Relaxed structures from a DFT study of interstitial Na at the 30° Shockley partial in Ge (Fd-3m)

They can include metastable forms and reference structures, such as a clean host or a free molecule. Learned potentials proposed many of the starting structures, and made any amorphous part.

The defect in the dipole's cell (Ge576Na, charge -1), relaxed in r2SCAN:
577
Lattice="21.4749 -19.7064 0.976 20.3655 19.7064 -0.8394 0 0 16.0607" pbc="T T T"
Ge 12.515 9.417 -0.333
Ge 28.77 10.254 -0.28
Ge 17.223 6.142 -0.157
Ge 26.489 6.965 -0.196
Ge 26.47 9.414 -0.2
Ge 14.853 10.232 -0.206
Ge 14.884 12.702 -0.182
Ge 21.939 2.858 -0.055
Ge 17.278 3.684 -0.089
Ge 24.24 3.686 -0.086
Ge 24.185 6.14 -0.139
Ge 19.544 6.957 -0.131
Ge 19.526 9.415 -0.142
Ge 21.845 10.234 -0.141
Ge 21.854 12.691 -0.109
Ge 17.223 13.514 -0.114
Ge 24.168 13.514 -0.14
Ge 24.207 15.97 -0.069
Ge 17.29 15.975 -0.026
Ge 19.626 16.807 -0.008
Ge 19.744 -0.419 0.085
Ge 15.198 0.403 0.079
Ge 22.042 0.403 0.058
Ge 12.933 -0.432 0.164
Ge 12.969 -2.901 0.293
Ge 26.885 -2.877 0.254
Ge 29.33 -6.952 0.419
Ge 10.747 -6.301 0.462
Ge 31.666 -6.094 0.531
Ge 10.74 -3.895 0.463
Ge 31.673 -3.595 0.458
Ge 8.411 -7.022 0.585
Ge 6.142 -2.896 0.706
Ge 34.052 -2.859 0.912
Ge 6.2 -0.413 0.879
Ge 3.944 0.426 0.978
Ge 41.293 -0.428 1.114
Ge 39.008 0.419 1.179
Ge 4.228 2.883 1.194
Ge 6.596 3.684 1.272
Ge 34.326 -0.418 1.427
Ge 6.645 6.15 1.365
Ge 34.567 3.776 1.499
Ge 34.587 6.215 1.543
Ge 8.994 6.936 1.581
Ge 11.346 10.265 1.647
Ge 32.262 3.007 1.747
Ge 29.954 7.011 1.672
Ge 29.944 9.451 1.694
Ge 9.598 -0.653 1.799
Ge 11.434 2.806 1.758
Ge 13.752 3.666 1.842
Ge 27.704 3.704 1.848
Ge 13.71 6.131 1.753
Ge 27.662 6.157 1.796
Ge 16.038 6.956 1.835
Ge 16.03 9.42 1.815
Ge 25.312 10.229 1.819
Ge 25.314 12.678 1.846
Ge 18.457 2.86 1.941
Ge 25.413 2.865 1.919
Ge 20.767 3.68 1.943
Ge 20.71 6.136 1.885
Ge 23.022 6.955 1.871
Ge 23.001 9.41 1.862
Ge 18.358 10.235 1.863
Ge 18.378 12.696 1.895
Ge 20.703 13.517 1.91
Ge 30.106 -0.394 2.005
Ge 25.549 0.41 2.009
Ge 20.758 15.975 1.989
Ge 23.078 16.806 1.964
Ge 16.285 -0.422 2.138
Ge 23.249 -0.421 2.052
Ge 11.748 0.382 2.146
Ge 18.584 0.406 2.091
Ge 18.763 -16.816 2.192
Ge 21.085 -15.987 2.168
Ge 21.137 -13.529 2.245
Ge 21.065 -3.692 2.202
Ge 16.419 -2.877 2.226
Ge 23.376 -2.875 2.204
Ge 16.529 -12.684 2.308
Ge 23.463 -12.711 2.26
Ge 16.526 -10.235 2.332
Ge 23.48 -10.25 2.289
Ge 18.837 -9.419 2.29
Ge 25.809 -9.436 2.338
Ge 18.813 -6.965 2.278
Ge 25.799 -6.972 2.316
Ge 14.172 -6.165 2.35
Ge 21.126 -6.148 2.264
Ge 14.127 -3.712 2.297
Ge 28.085 -3.683 2.305
Ge 28.129 -6.149 2.399
Ge 9.582 -3.009 2.437
Ge 30.404 -2.823 2.395
Ge 30.492 -10.285 2.508
Ge 11.895 -9.458 2.457
Ge 11.881 -7.019 2.482
Ge 32.267 0.636 2.479
Ge 32.845 -6.955 2.576
Ge 7.255 -6.217 2.613
Ge 7.278 -3.779 2.659
Ge 35.195 -6.175 2.796
Ge 7.572 0.374 2.802
Ge 35.254 -3.71 2.9
Ge 37.617 -2.901 2.969
Ge 2.83 -0.428 2.979
Ge 0.546 0.415 3.041
Ge 37.913 -0.444 3.188
Ge 35.67 0.419 3.329
Ge 7.797 2.824 3.26
Ge 35.702 2.902 3.456
Ge 10.173 6.074 3.624
Ge 33.43 7.017 3.57
Ge 10.167 3.579 3.693
Ge 31.082 3.891 3.706
Ge 31.093 6.298 3.692
Ge 12.508 6.933 3.733
Ge 12.516 9.418 3.683
Ge 28.786 10.239 3.733
Ge 26.5 6.971 3.815
Ge 26.476 9.421 3.813
Ge 14.853 10.235 3.813
Ge 14.879 12.706 3.842
Ge 14.948 2.851 3.893
Ge 28.856 2.893 3.855
Ge 17.27 3.676 3.929
Ge 24.248 3.684 3.926
Ge 17.216 6.136 3.859
Ge 24.196 6.139 3.873
Ge 19.538 6.955 3.885
Ge 19.525 9.414 3.872
Ge 21.844 10.235 3.873
Ge 21.861 12.693 3.904
Ge 17.218 13.515 3.909
Ge 24.179 13.515 3.872
Ge 24.228 15.973 3.94
Ge 28.901 0.426 3.976
Ge 21.947 2.86 3.957
Ge 17.278 15.976 4
Ge 19.613 16.806 4.015
Ge 19.791 -0.416 4.086
Ge 26.638 -0.42 4.066
Ge 15.071 0.399 4.127
Ge 22.089 0.406 4.058
Ge 22.217 -16.82 4.167
Ge 17.64 -15.975 4.228
Ge 24.555 -15.992 4.188
Ge 17.592 -3.697 4.232
Ge 24.556 -3.699 4.234
Ge 19.894 -2.871 4.2
Ge 12.764 -0.459 4.242
Ge 17.674 -13.519 4.295
Ge 24.617 -13.531 4.27
Ge 19.988 -12.701 4.264
Ge 26.956 -12.72 4.338
Ge 19.994 -10.243 4.293
Ge 22.313 -9.428 4.294
Ge 15.345 -6.971 4.344
Ge 22.292 -6.97 4.28
Ge 24.614 -6.157 4.307
Ge 17.65 -6.15 4.287
Ge 12.971 -2.904 4.316
Ge 26.87 -2.868 4.272
Ge 13.068 -10.26 4.432
Ge 26.984 -10.25 4.359
Ge 15.367 -9.42 4.351
Ge 29.336 -6.954 4.433
Ge 29.323 -9.437 4.488
Ge 10.699 -6.172 4.487
Ge 31.674 -6.099 4.544
Ge 10.682 -3.709 4.495
Ge 31.691 -3.606 4.466
Ge 8.406 -7.021 4.601
Ge 6.185 -2.926 4.711
Ge 6.398 -0.461 4.824
Ge 34.079 -2.868 4.903
Ge 4.096 0.406 4.943
Ge 32.316 0.636 5.018
Ge 41.239 -0.43 5.178
Ge 4.251 2.874 5.198
Ge 34.463 -0.436 5.285
Ge 38.957 0.414 5.256
Ge 6.611 3.675 5.268
Ge 6.655 6.144 5.369
Ge 34.588 3.787 5.485
Ge 32.292 3.007 5.609
Ge 34.593 6.223 5.552
Ge 9 6.935 5.591
Ge 29.946 7.025 5.735
Ge 29.941 9.46 5.737
Ge 11.345 10.266 5.663
Ge 11.403 2.789 5.788
Ge 13.699 6.119 5.773
Ge 27.655 6.164 5.819
Ge 16.029 9.412 5.829
Ge 25.31 10.226 5.834
Ge 30.238 -0.384 5.909
Ge 25.405 2.867 5.943
Ge 13.734 3.648 5.863
Ge 27.692 3.712 5.859
Ge 20.713 6.136 5.896
Ge 16.031 6.947 5.852
Ge 23.024 6.955 5.881
Ge 23 9.409 5.875
Ge 18.358 10.229 5.878
Ge 18.383 12.69 5.908
Ge 25.308 12.674 5.867
Ge 20.709 13.515 5.922
Ge 18.462 2.861 5.953
Ge 20.77 3.681 5.954
Ge 20.768 15.973 5.998
Ge 23.091 16.807 5.971
Ge 16.322 -0.423 6.102
Ge 23.218 -0.421 6.099
Ge 18.611 0.407 6.072
Ge 25.507 0.412 6.068
Ge 18.756 -16.818 6.218
Ge 21.079 -15.985 6.191
Ge 21.061 -3.693 6.22
Ge 16.424 -2.878 6.232
Ge 23.37 -2.875 6.222
Ge 21.133 -13.527 6.264
Ge 16.533 -12.679 6.317
Ge 23.459 -12.705 6.279
Ge 16.527 -10.231 6.347
Ge 23.48 -10.244 6.305
Ge 18.838 -9.418 6.307
Ge 18.811 -6.964 6.298
Ge 25.805 -6.965 6.33
Ge 21.123 -6.149 6.282
Ge 14.134 -3.715 6.318
Ge 28.099 -3.668 6.313
Ge 11.576 0.357 6.27
Ge 11.895 -9.46 6.444
Ge 25.811 -9.431 6.355
Ge 11.886 -7.024 6.444
Ge 14.178 -6.167 6.358
Ge 28.137 -6.139 6.409
Ge 30.43 -2.812 6.393
Ge 30.494 -10.286 6.522
Ge 32.84 -6.955 6.595
Ge 7.247 -6.223 6.634
Ge 9.548 -2.998 6.587
Ge 7.255 -3.787 6.707
Ge 35.185 -6.165 6.819
Ge 35.236 -3.695 6.925
Ge 2.901 -0.426 6.939
Ge 7.386 0.411 6.928
Ge 37.593 -2.892 6.993
Ge 0.617 0.415 7.015
Ge 37.76 -0.423 7.245
Ge 9.527 -0.647 7.262
Ge 7.761 2.844 7.294
Ge 35.465 0.451 7.37
Ge 35.661 2.916 7.475
Ge 10.165 6.078 7.643
Ge 33.43 7.021 7.582
Ge 10.149 3.586 7.716
Ge 31.14 3.722 7.684
Ge 31.134 6.18 7.694
Ge 12.503 6.934 7.75
Ge 12.515 9.417 7.697
Ge 28.768 10.257 7.749
Ge 26.487 6.969 7.832
Ge 26.469 9.417 7.83
Ge 14.854 10.232 7.825
Ge 14.884 12.702 7.85
Ge 29.047 0.452 7.921
Ge 14.964 2.851 7.904
Ge 28.858 2.898 7.857
Ge 17.278 3.683 7.942
Ge 24.236 3.687 7.943
Ge 17.223 6.141 7.873
Ge 24.184 6.141 7.891
Ge 19.544 6.957 7.9
Ge 19.527 9.415 7.888
Ge 21.845 10.233 7.89
Ge 21.855 12.691 7.922
Ge 17.223 13.515 7.916
Ge 24.169 13.513 7.891
Ge 26.748 -0.416 8.045
Ge 21.936 2.859 7.975
Ge 17.289 15.976 8.003
Ge 24.208 15.97 7.962
Ge 19.626 16.807 8.022
Ge 19.74 -0.419 8.113
Ge 15.199 0.403 8.109
Ge 22.037 0.404 8.085
Ge 22.234 -16.82 8.175
Ge 17.617 -15.981 8.246
Ge 24.57 -15.993 8.192
Ge 17.583 -3.694 8.249
Ge 24.561 -3.692 8.245
Ge 19.885 -2.873 8.217
Ge 12.934 -0.432 8.195
Ge 17.662 -13.522 8.312
Ge 24.624 -13.532 8.278
Ge 19.98 -12.704 8.281
Ge 26.964 -12.727 8.347
Ge 19.994 -10.245 8.309
Ge 22.314 -9.428 8.311
Ge 22.297 -6.968 8.294
Ge 24.62 -6.152 8.32
Ge 17.639 -6.149 8.305
Ge 12.969 -2.901 8.323
Ge 26.882 -2.868 8.281
Ge 26.986 -10.255 8.372
Ge 13.05 -10.24 8.448
Ge 15.361 -9.426 8.367
Ge 15.334 -6.976 8.362
Ge 29.33 -6.953 8.449
Ge 29.323 -9.437 8.501
Ge 10.747 -6.3 8.492
Ge 10.74 -3.894 8.493
Ge 31.672 -3.6 8.487
Ge 8.41 -7.02 8.615
Ge 31.665 -6.095 8.562
Ge 6.143 -2.897 8.737
Ge 34.042 -2.849 8.931
Ge 6.201 -0.413 8.911
Ge 3.945 0.425 9.01
Ge 41.298 -0.429 9.148
Ge 39.014 0.416 9.21
Ge 4.229 2.883 9.225
Ge 6.596 3.683 9.303
Ge 34.286 -0.399 9.379
Ge 6.645 6.15 9.395
Ge 34.565 3.776 9.522
Ge 34.585 6.214 9.568
Ge 8.994 6.936 9.611
Ge 32.257 3.018 9.727
Ge 29.95 7.021 9.698
Ge 29.941 9.458 9.725
Ge 11.346 10.263 9.677
Ge 9.599 -0.653 9.829
Ge 11.435 2.806 9.788
Ge 13.71 6.131 9.783
Ge 27.66 6.164 9.825
Ge 16.03 9.42 9.846
Ge 25.312 10.229 9.85
Ge 25.407 2.867 9.947
Ge 13.753 3.666 9.873
Ge 27.695 3.712 9.87
Ge 20.711 6.135 9.916
Ge 16.038 6.956 9.866
Ge 23.023 6.956 9.902
Ge 23.002 9.41 9.893
Ge 18.359 10.235 9.894
Ge 18.378 12.696 9.925
Ge 25.314 12.678 9.877
Ge 20.703 13.516 9.94
Ge 30.076 -0.408 9.999
Ge 25.534 0.411 10.03
Ge 18.457 2.86 9.972
Ge 20.767 3.68 9.974
Ge 20.758 15.975 10.02
Ge 23.078 16.806 9.995
Ge 23.239 -0.421 10.08
Ge 18.585 0.406 10.123
Ge 18.766 -16.818 10.221
Ge 21.086 -15.987 10.198
Ge 21.063 -3.693 10.232
Ge 23.373 -2.875 10.232
Ge 16.285 -0.422 10.169
Ge 11.748 0.382 10.177
Ge 21.137 -13.529 10.275
Ge 16.526 -12.684 10.336
Ge 23.463 -12.711 10.291
Ge 23.479 -10.25 10.319
Ge 18.836 -9.419 10.32
Ge 18.812 -6.966 10.308
Ge 25.797 -6.973 10.345
Ge 21.125 -6.149 10.294
Ge 14.127 -3.712 10.327
Ge 28.079 -3.685 10.331
Ge 16.419 -2.877 10.257
Ge 32.229 0.644 10.28
Ge 16.525 -10.235 10.362
Ge 25.808 -9.437 10.368
Ge 14.172 -6.164 10.38
Ge 28.126 -6.15 10.428
Ge 30.397 -2.827 10.419
Ge 30.492 -10.285 10.538
Ge 11.894 -9.456 10.487
Ge 11.881 -7.018 10.512
Ge 9.582 -3.009 10.468
Ge 32.844 -6.958 10.604
Ge 7.255 -6.218 10.645
Ge 7.279 -3.78 10.69
Ge 35.192 -6.169 10.823
Ge 7.573 0.374 10.834
Ge 35.246 -3.702 10.919
Ge 37.612 -2.9 10.996
Ge 2.831 -0.429 11.012
Ge 0.547 0.415 11.074
Ge 37.893 -0.441 11.208
Ge 35.638 0.407 11.31
Ge 7.797 2.824 11.291
Ge 35.699 2.89 11.475
Ge 33.429 7.016 11.596
Ge 10.168 3.579 11.723
Ge 31.079 3.895 11.695
Ge 10.173 6.075 11.654
Ge 31.091 6.302 11.714
Ge 12.515 9.418 11.714
Ge 12.508 6.934 11.764
Ge 26.5 6.972 11.846
Ge 26.476 9.422 11.845
Ge 14.852 10.237 11.842
Ge 28.786 10.238 11.766
Ge 14.949 2.851 11.924
Ge 28.852 2.904 11.872
Ge 17.216 6.136 11.89
Ge 24.196 6.14 11.905
Ge 19.538 6.955 11.916
Ge 19.525 9.414 11.902
Ge 21.844 10.234 11.904
Ge 14.876 12.71 11.869
Ge 21.861 12.693 11.934
Ge 17.216 13.515 11.938
Ge 24.179 13.514 11.903
Ge 28.87 0.437 11.956
Ge 21.947 2.86 11.989
Ge 17.27 3.676 11.96
Ge 24.248 3.685 11.957
Ge 17.276 15.977 12.026
Ge 24.228 15.973 11.971
Ge 19.61 16.806 12.044
Ge 19.792 -0.416 12.118
Ge 26.619 -0.422 12.086
Ge 22.089 0.406 12.091
Ge 22.216 -16.821 12.197
Ge 24.555 -15.992 12.219
Ge 19.894 -2.872 12.231
Ge 15.072 0.399 12.158
Ge 17.636 -15.978 12.252
Ge 17.671 -13.522 12.322
Ge 24.617 -13.531 12.301
Ge 19.986 -12.702 12.293
Ge 19.992 -10.245 12.323
Ge 22.312 -9.429 12.325
Ge 22.291 -6.971 12.31
Ge 24.612 -6.158 12.337
Ge 17.65 -6.15 12.318
Ge 17.592 -3.697 12.263
Ge 24.552 -3.7 12.263
Ge 12.971 -2.904 12.346
Ge 26.866 -2.87 12.298
Ge 12.765 -0.459 12.273
Ge 26.956 -12.72 12.368
Ge 26.983 -10.251 12.389
Ge 15.367 -9.421 12.38
Ge 15.345 -6.972 12.374
Ge 13.068 -10.26 12.462
Ge 29.323 -9.438 12.517
Ge 29.334 -6.956 12.462
Ge 10.699 -6.171 12.518
Ge 10.683 -3.709 12.526
Ge 31.69 -3.611 12.488
Ge 8.407 -7.022 12.634
Ge 31.672 -6.103 12.571
Ge 6.186 -2.926 12.742
Ge 32.286 0.631 12.819
Ge 34.075 -2.867 12.928
Ge 6.398 -0.461 12.856
Ge 4.097 0.406 12.974
Ge 41.227 -0.429 13.207
Ge 4.251 2.874 13.229
Ge 34.433 -0.425 13.281
Ge 38.941 0.416 13.276
Ge 6.611 3.675 13.299
Ge 6.655 6.145 13.399
Ge 34.588 3.778 13.504
Ge 32.286 2.998 13.586
Ge 34.592 6.216 13.577
Ge 9 6.935 13.621
Ge 11.345 10.266 13.693
Ge 11.402 2.789 13.819
Ge 13.699 6.12 13.804
Ge 27.656 6.163 13.85
Ge 29.95 7.016 13.764
Ge 29.943 9.454 13.769
Ge 30.203 -0.401 13.857
Ge 13.734 3.649 13.894
Ge 27.696 3.711 13.886
Ge 20.713 6.136 13.927
Ge 16.031 6.948 13.882
Ge 23.024 6.955 13.912
Ge 16.028 9.414 13.859
Ge 23 9.408 13.906
Ge 18.358 10.23 13.908
Ge 25.31 10.226 13.865
Ge 18.382 12.691 13.937
Ge 25.308 12.674 13.898
Ge 18.462 2.861 13.984
Ge 25.407 2.868 13.974
Ge 20.771 3.68 13.986
Ge 20.708 13.515 13.952
Ge 20.766 15.974 14.027
Ge 23.089 16.807 14.001
Ge 16.322 -0.423 14.133
Ge 23.222 -0.422 14.133
Ge 18.612 0.407 14.104
Ge 25.513 0.413 14.1
Ge 18.75 -16.818 14.245
Ge 21.076 -15.987 14.221
Ge 21.131 -13.528 14.294
Ge 16.532 -12.682 14.345
Ge 23.457 -12.707 14.309
Ge 23.479 -10.246 14.335
Ge 18.837 -9.419 14.337
Ge 18.81 -6.965 14.328
Ge 21.123 -6.149 14.313
Ge 14.134 -3.716 14.348
Ge 21.061 -3.694 14.251
Ge 28.091 -3.673 14.339
Ge 16.425 -2.879 14.263
Ge 23.371 -2.876 14.252
Ge 11.576 0.358 14.3
Ge 16.526 -10.233 14.376
Ge 25.809 -9.432 14.385
Ge 25.803 -6.967 14.359
Ge 14.178 -6.168 14.388
Ge 28.136 -6.143 14.438
Ge 30.424 -2.82 14.412
Ge 11.896 -9.462 14.474
Ge 11.886 -7.025 14.475
Ge 30.493 -10.286 14.553
Ge 32.839 -6.955 14.624
Ge 9.548 -2.998 14.617
Ge 7.247 -6.223 14.665
Ge 7.255 -3.787 14.738
Ge 35.184 -6.164 14.848
Ge 35.234 -3.692 14.952
Ge 37.592 -2.898 15.023
Ge 2.898 -0.426 14.967
Ge 0.611 0.416 15.042
Ge 7.387 0.411 14.958
Ge 9.527 -0.647 15.292
Ge 37.755 -0.431 15.272
Ge 7.761 2.845 15.324
Ge 35.455 0.445 15.403
Ge 35.656 2.917 15.505
Ge 33.44 7.018 15.611
Na 32.267 0.689 15.68
Ge 10.149 3.586 15.747
Ge 31.149 3.712 15.719
Ge 10.164 6.079 15.674
Ge 31.147 6.178 15.726
Ge 12.502 6.935 15.781
Ge 29.057 0.442 15.948
Ge 14.964 2.851 15.934
Ge 28.859 2.894 15.886
Ge 26.752 -0.427 16.08
Ge 22.231 -16.82 16.204
Ge 24.568 -15.993 16.222
Ge 19.886 -2.873 16.248
Ge 17.616 -15.981 16.275
Ge 17.66 -13.522 16.342
Ge 24.624 -13.532 16.308
Ge 19.979 -12.705 16.311
Ge 19.993 -10.246 16.339
Ge 22.313 -9.428 16.341
Ge 22.297 -6.969 16.325
Ge 17.639 -6.149 16.335
Ge 17.584 -3.694 16.28
Ge 24.56 -3.694 16.277
Ge 26.964 -12.727 16.378
Ge 26.986 -10.255 16.402
Ge 15.362 -9.427 16.397
Ge 15.334 -6.977 16.393
Ge 24.62 -6.154 16.351
Ge 13.052 -10.241 16.478
Ge 29.323 -9.437 16.532
